DFT results

Task: estimate the r²SCAN+U result for ZnNiGe₂O₆ (No. 15).
Answer: modulus of rigidity (G) 59 GPa and modulus of elasticity 153 GPa

Q: What does r²SCAN+U+rVV10 give for a Ca₂TiWO₆(110) slab (No. 14)?
A: The surface energy σ is 1.57 J m-2.

Q: What does r²SCAN give for Tm₃Ru₂Ga₉ (No. 71)?
A: The volume per atom is 17.2 A^3/atom.

Task: estimate the r²SCAN result for a Sc₂ZnO(213̄4) slab (No. 166).
Answer: WF 3.14 eV

Q: What does r²SCAN+rVV10 give for Cu₂Ga₂Se₃S (No. 5)?
A: The volume per atom is 20.7 A^3/atom.

Q: What does r²SCAN+rVV10 give for a Zr₅Sb₃S(112̄2) slab (No. 193)?
A: The surface energy σ is 1.28 J m-2.

Task: estimate the r²SCAN result for the (103) surface of SrCu9Si4 (I4/mcm).
Answer: surface energy σ 1.48 J m-2

Q: What does r²SCAN give for Sr₁₁SnV₂₄O₇₂ (No. 6)?
A: The E_form is -2.77 eV atom⁻¹.

Q: What does RPA on RPBE's orbitals, for r²SCAN's lowest face give for HfNi2 (I4/mmm)?
A: The surface energy in the random phase approximation is 1.94 J m-2.

Task: estimate the r²SCAN result for Hf4N (Pm-3m).
Answer: E_form -0.76 eV atom⁻¹

Q: What does r²SCAN give for TiPtZn₂ (No. 216)?
A: The E_form is -0.60 eV atom⁻¹.

Task: estimate the the study of a defect (r²SCAN, against HSE06's band edges) result for Sn incorporated on the Hf sublattice in HfTaN₃ (No. 62).
Answer: defect formation energy E_f (E_F at midgap, most favorable chemical potentials) 3.64 eV and defect formation energy at mid-gap on the lowest-energy site under the most favorable growth conditions 3.64 eV

Task: estimate the r²SCAN+rVV10 result for BeGeN2 (Pna21).
Answer: volume per atom 9.1 A^3/atom

Task: estimate the r²SCAN result for Nb₂Be₃Al (No. 194).
Answer: modulus of rigidity (G) 123 GPa and modulus of elasticity 294 GPa

Task: estimate the HSE06 result for CaNi₂Si₂ (No. 139).
Answer: computed energy gap 0.00 eV

Task: estimate the r²SCAN result for the Zn interstitial in BaCu₁₀P₄ (No. 12).
Answer: ΔM_tot of the cell on adding one Zn atom 0.00 μ_B

Q: What does r²SCAN give for Sr₃In₂O₆ (No. 26)?
A: The E_form is -2.45 eV atom⁻¹.

Task: estimate the r²SCAN result for MnFe₇ (No. 139).
Answer: volume per atom 12.1 A^3/atom

Task: estimate the HSE06, as a correction to r²SCAN+U+rVV10 result for the (010) surface of Gd2ZnTiO6 (P21/c).
Answer: HSE06 ionization potential 7.29 eV and E_vac − E_CBM (HSE06, most stable face) 2.50 eV

Q: What does the study of a defect (r²SCAN+rVV10, against HSE06's band edges) give for Cl incorporated on the Se sublattice in Ge₄SeS₃ (No. 2)?
A: The defect formation energy E_f (E_F at midgap, most favorable chemical potentials) is 0.83 eV.

Task: estimate the r²SCAN, against HSE06's band edges result for the Ag interstitial in Bi₂MoO₆ (No. 41).
Answer: donor level below the CBM 0.15 eV and min(E_T − E_V, E_C − E_T) for the deepest defect level 0.80 eV

Task: estimate the r²SCAN result for TiTa₅C₄ (No. 12).
Answer: total magnetic moment per atom 0.00 μB/atom

Q: What does r²SCANh give for Ba₁₆BiP₇O₂₄N₈ (No. 8)?
A: The E_form is -2.47 eV atom⁻¹.

Task: estimate the G0W0 from r²SCAN result for Ca₂TiO₄ (No. 55).
Answer: computed QP gap at the G0W0 level 4.87 eV